{"compound": "polar Pca2₁ ZrO₂ with cation-site fractions of 6.25% Mg and 12.5% Nb", "system": "zero pressure, one Zr₂₆Nb₄Mg₂O₆₄ SQS", "method": "r²SCAN+rVV10", "remark": "not checked against measurements", "calculated VBM–CBM gap (counting any defect levels) [eV]": 3.36}
{"compound": "Pd2Si", "space_group": "P-62m", "system": "Fe migration by the vacancy mechanism, on Pd's site, paired with a vacancy of Pd, rich limits set by the pure elements or spontaneous vacancies, ignoring other compounds", "method": "r2SCAN meta-GGA", "remark": "this method missed its lab check; a lower path may be missing; diffusion in real samples may be far faster", "activation energy for diffusion including vacancy formation in the palladium-rich limit [eV]": 2.48, "activation energy for diffusion including vacancy formation in the silicon-rich limit [eV]": 1.44}
{"compound": "H2O adsorbed on Mo(110) precovered with 1.1 PhMe per nm²", "system": "simulation cell of 1.75 nm² in the surface plane", "method": "rev-vdW-DF2", "remark": "this method missed its lab check on clean surfaces", "energy of adsorption (negative = exothermic) [eV]": -0.63}
{"compound": "reaction Ni(CH2CHCH2)(Cp)* + H* → Ni(CH2CHCH2)* + CpH* on Al-terminated Ni2Al3(10-11)", "method": "rev-vdW-DF2", "remark": "this method puts whole depositions too far uphill", "ΔE_rxn (species adsorbed separately) [eV]": -2.73}
{"compound": "reaction Ru(acac)2(CO)2* → Ru(acac)2(CO)* + CO* on Ru/Si-terminated CsCl-type RuSi(110)", "system": "acac: acetylacetonate", "method": "harmonic transition-state theory on RPBE//rev-vdW-DF2", "remark": "the reactant is unbound in this method, so this means little", "decadic logarithm of the forward rate coefficient in s⁻¹ at 200 °C": 11.6, "decadic logarithm of the forward rate coefficient in s⁻¹ at 300 °C": 12.0, "decadic logarithm of the forward rate coefficient in s⁻¹ at 400 °C": 12.3}
{"compound": "titanium monosilicide", "space_group": "Pnma", "system": "Be_{Si} defect, chemical potentials bounded by the elemental phases or spontaneous vacancy formation, competing compounds not considered", "method": "r2SCAN meta-GGA", "remark": "not checked against measurements", "solution energy of Be under Ti-rich conditions, relative to bulk Be [eV]": -0.84, "solution energy of Be under Si-rich conditions, relative to bulk Be [eV]": 0.77}
{"compound": "Mo3Si", "space_group": "Pm-3n", "system": "free-standing 0.59 nm diameter [111] nanowire, 16 atoms per repeat, as Mo12Si4, 300 K, current along the wire", "method": "PBEsol + non-self-consistent spin-orbit coupling on rescaled r²SCAN geometries", "remark": "not checked against measurements; functionals differ widely on its moments; gapped, so only thermal carriers conduct and the value is very unsure", "conductance in the ballistic limit [G₀]": 0.171, "area-specific ballistic conductance G_bal/A [×10¹⁵ S/m²]": 0.0486, "(G_bal/A)/(G_bal/A)_bulk": 0.0635, "conductivity ratio σ/σ_bulk assuming equal, constant relaxation times": 0.0043}
{"compound": "antipolar orthorhombic Pbca ZrO₂ with a praseodymium cation fraction of 6.25% and a compensating oxygen-vacancy concentration of 1.56% of O sites", "system": "zero pressure, one Zr₃₀Pr₂O₆₃ SQS", "method": "HSE06 on r²SCAN+rVV10 geometries", "remark": "not checked against measurements; 4f levels left out", "calculated VBM–CBM gap (counting any defect levels) [eV]": 4.95}
{"compound": "adsorbed OOH on Rh(111) with preadsorbed CO at 9.9 per nm²", "system": "simulation cell of 1.01 nm² in the surface plane", "method": "optB88-vdW//rev-vdW-DF2", "remark": "the same calculation in rev-vdW-DF2 missed its lab check on clean surfaces; an adsorbed state may be short-lived", "formation energy referenced to gas-phase H₂O and H₂ [eV]": 3.32}
{"compound": "wurtzite AlN", "space_group": "P63mc", "system": "Be on Al's site next to Mg on Al's site, charge -1, spin 1/2, about Cs symmetry, nucleus: Be with 4 N at 1.79 to 1.85 Å, part of the defect, 1.83 Å from the atom with the most spin", "method": "HSE06 hybrid DFT", "A_iso(⁹Be) [MHz]": 4.55, "⁹Be dipolar HFC constant A_dip (A∥ = A_iso + 2A_dip) [MHz]": -0.89, "CQ(⁹Be) [MHz]": 0.45, "ηQ": 0.56, "spin density integrated over the atom's Voronoi cell [electrons]": -0.005, "site-projected net spin of s character (PAW sphere) [electrons]": -0.003}
{"compound": "reaction H2* + Cl* → HCl* + H* on Si-terminated PtSi(011) (axes b < a < c) precovered with 6.3 Cl per nm²", "system": "simulation cell of 1.58 nm² in the surface plane", "method": "harmonic transition-state theory on optB88-vdW//rev-vdW-DF2", "remark": "the same calculation in rev-vdW-DF2 missed its lab check on clean surfaces' barriers; the surface itself rearranges", "300 °C reverse rate constant per site at unit coverages, log10(k/s⁻¹)": 5.2}
{"compound": "O-deficient site (V_O) with added S close to the a-HfO₂/a-InGaZn₄O₇ interface", "system": "d_int = 0.2 Å (in a-HfO₂, from interface #1)", "method": "r2SCAN meta-GGA", "remark": "one site in one model; the defect moves or rebonds away from this site; a lower structure may be missing; the passivant doesn't stay bonded at the defect; includes a wider rearrangement of the stack; an unsure charge correction; its depth differs with its charge; not checked against measurements", "sulfur binding energy (positive when bound, relative to the free atom) for EF at the top of the valence band of amorphous InGaZn₄O₇ [eV]": 6.66, "binding energy Eb referenced to an isolated S atom, positive for a bound state, for the Fermi level at the middle of the amorphous InGaZn₄O₇ band gap [eV]": 4.02}
{"compound": "reaction Al(N(CH3)2)Cl2* → AlCl2* + N(CH3)2* on Al/Cu-terminated θ-CuAl2(101)", "method": "r²SCAN+rVV10//rev-vdW-DF2", "remark": "this method puts whole depositions too far uphill", "ΔE_rxn (species adsorbed separately) [eV]": 0.46}
{"compound": "In-Ga-Zn oxide (amorphous, 5:1:3 metal atomic ratio)", "system": "In atom (bonded to 5 O; to 4 O without the defect; 3.30 Å from the defect) at an O vacancy (charge +2; the missing O was bonded to 2 In and 2 Zn; nearest metals Zn at 2.4 Å, In at 2.6 Å, Zn at 2.6 Å, In at 2.7 Å and In at 3.3 Å)", "method": "HSE06 on r²SCAN geometries", "remark": "such values missed their lab check, which had only other elements; a learned potential made the glass; includes a lasting rearrangement of the glass", "¹¹⁵In NQCC (C_Q) [MHz]": 213}
{"compound": "net reaction TiF₄(g) + 3Si₂H₆(g) = TiSi₂(s) + SiF₄(g) + 3H₂(g) + 3SiH₄(g)", "method": "RPBE//rev-vdW-DF2", "remark": "this method missed its lab check, putting depositions too far uphill", "ΔE_rxn (electronic) [eV]": -0.87, "reaction free energy at 200 °C with each gas at 1 bar [eV]": -2.14, "reaction free energy at 300 °C with each gas at 1 bar [eV]": -2.37, "reaction free energy at 400 °C with each gas at 1 bar [eV]": -2.61}
{"compound": "pentatitanium trisilicide", "space_group": "P6₃/mcm", "system": "Cr diffusion via vacancies, substitutional on the Ti site, paired with V_Ti", "method": "r2SCAN meta-GGA", "remark": "not checked against measurements", "Eb(solute–vacancy), with Eb > 0 for attraction [eV]": 0.02}